{"compound": "zinc-blende ZnS", "system": "H at an interstitial site paired with Ag substituting for Zn, charge 0, atom: Ag with 1 H at 2.01 Å and 3 S at 2.42 Å, part of the defect", "method": "PBEsol ΔSCF on r2SCAN geometries", "remark": "such values missed their lab check, which had only other elements", "ΔE_B(Ag 3d) relative to Ag_Zn (q = -1) [eV]": 1.20}